Simulation summary

Ta2Sb (P4/nmm)
functional: r²SCAN
magnetization M: 0.00 Bohr magnetons per atom

trigonal TiTeSe (P3m1)
functional: r2SCAN+D4
magnetization M: 0.00 Bohr magnetons per atom

orthorhombic BaPdAl (Cmcm)
functional: r²SCAN
magnetization M: 0.00 Bohr magnetons per atom

PrAlH6 (R-3m)
functional: r²SCAN
remark: 4f moments left out
magnetization M: 0.00 Bohr magnetons per atom

hexagonal LaCu3Zn2 (P6/mmm)
functional: r²SCAN
magnetization M: 0.00 Bohr magnetons per atom

cubic Y3Sn (Pm-3m)
functional: PBE
magnetization M: 0.00 Bohr magnetons per atom

monoclinic Pd2Pt5Rh2Te8 (Cm)
functional: r2SCAN+rVV10
magnetization M: 0.00 Bohr magnetons per atom

tetragonal Pr2Co2Si2I (P-4m2)
functional: r²SCAN
remark: 4f moments left out
magnetization M: 0.00 Bohr magnetons per atom

rhombohedral RbPaO3 (R-3m)
functional: r²SCAN
magnetization M: 0.00 Bohr magnetons per atom

trigonal Mg5Cu3Sb5 (P3m1)
functional: r²SCAN
magnetization M: 0.00 Bohr magnetons per atom

MgNi3C (Pm-3m)
functional: r²SCAN
remark: the magnetic order is undecided
magnetization M: 0.11 Bohr magnetons per atom

tetragonal Mg2Rh (I4/mmm)
functional: r²SCAN
magnetization M: 0.00 Bohr magnetons per atom

monoclinic Mg(IO3)2 (P2_1)
functional: r2SCAN+rVV10
magnetization M: 0.00 Bohr magnetons per atom

tetragonal HgBeGeS4 (I-4)
functional: r²SCAN
magnetization M: 0.00 Bohr magnetons per atom

rhombohedral YOCl
functional: r²SCAN
magnetization M: 0.00 Bohr magnetons per atom

SrPtSi (P213)
functional: r²SCAN
magnetization M: 0.00 Bohr magnetons per atom